MgZn₂S₃ (No. 160)
functional: DFT-PBEsol
formation energy: -1.00 eV per atom

K2TeI4 (I4/mmm)
functional: hybrid DFT (HSE06)
remark: doubtful: it includes the strain energy of another functional's geometry
formation energy: -1.04 eV per atom

CuBiO₂ (No. 12)
functional: DFT (r2SCAN)
formation energy: -0.92 eV per atom

In2AlGaS6 (P1)
functional: DFT-PBEsol
formation energy: -0.71 eV per atom

Cr₃Ru (No. 71)
functional: hybrid DFT (HSE06)
formation energy: 0.88 eV per atom

MgGa2SiN4 (I-42m)
functional: DFT (LDA)
formation energy: -1.16 eV per atom

zircon-type HfSiO₄
functional: WC
remark: doubtful: it includes the strain energy of another functional's geometry
formation energy: -3.21 eV per atom
experimental value: formation enthalpy -2050.6 kJ/mol (hafnon (zircon structure), 298 K, drop solution calorimetry)

KLiMgTe₂ (No. 119)
functional: DFT (r2SCAN)
formation energy: -1.22 eV per atom

AuCu₅Al₂ (No. 139)
functional: hybrid DFT (HSE06)
remark: doubtful: it includes the strain energy of another functional's geometry
formation energy: -0.20 eV per atom

Y₃RuAl₃Si₂ (No. 189)
functional: DFT (r2SCAN)
formation energy: -0.83 eV per atom

NaAsSe3 (C2/m)
functional: DFT (r2SCAN)
formation energy: -0.44 eV per atom

Rb₂InBi (No. 63)
functional: DFT-PBEsol
formation energy: -0.19 eV per atom

IrSiS (P21/c)
functional: DFT (LDA)
remark: doubtful: it includes the strain energy of another functional's geometry
formation energy: -0.79 eV per atom

KRbS (No. 131)
functional: DFT (r2SCAN)
formation energy: -1.23 eV per atom

Ta₃VW₄ (No. 123)
functional: DFT-PBEsol
formation energy: -0.07 eV per atom

TaW₅ (No. 164)
functional: SG4
formation energy: -0.07 eV per atom